Calculated properties

| crystal | space group | case | functional | calculated VBM–CBM gap [eV] | measured |
|---|---|---|---|---|---|
| AlB2-type YB2 | P6/mmm | (0001) in-plane biaxial strain of -1.2% | PBE | 0.00 | unstrained YB2 (P6/mmm): band gap = 0 eV (metallic, no gap) |